Calculated properties

At the ωB97M-V/SMD//B3LYP-D4 with 12 explicit outer waters level, the complexation reaction [Ce(C2O4)(H2O)6]⁺ + C2O4²⁻ → [Ce(C2O4)2(H2O)4]⁻ + 2 H2O in water (ligand, in any protonation state: oxalate) (remark: this method missed its lab check; the method's mean absolute error on like measurements is 1.8 log units) shows a log₁₀ K_bind (25 °C) of 3.4 and a standard reaction Gibbs energy at 25 °C of -19.3 kJ mol⁻¹.
At the r2SCAN-D4/SMD//B3LYP-D4 with no outer waters level, complex formation in water (C6H12NO4⁻ + [Ru(H2O)6]³⁺ ⇌ [Ru(C6H12NO4)(H2O)2]²⁺ + 4 H2O) (ligand, in any protonation state: bicinate) (remark: the same calculation in ωB97M-V/SMD missed its lab check; the method's mean absolute error on like measurements is 8.8 log units) shows a log₁₀ K_bind (25 °C) of 33.1.